Calculated properties

## clean (110) surface of RuAl, surface Ru atom (bonded to 6 Al and 4 Ru, and to Mo of the adsorbate; 0.3 Å below the adsorbate-free surface's top heavy atom) beside intact adsorbed MoF6, coverage 1.00 per nm²
r²SCAN ΔSCF on r²SCAN+rVV10 geometries results
remark: its lab check passed, but had no case like this; partly dissociated, with a bond stretched by over 18%; at best metastable, as a reacted form is lower
Ru 3d5/2 CLS relative to the substrate component: 0.56 eV
Ru 3d5/2 initial-state shift vs. the substrate line: 0.48 eV
ΔBE_final(Ru 3d5/2) vs. substrate peak: 0.08 eV